α-silicon nitride (#159), H_N, site 2a, first coordination shell 3 × Si, average site–Si distance 1.73 Å / r²SCAN with HSE06 band edges (remark: a further charge may be stable) / highest stable charge q 2 e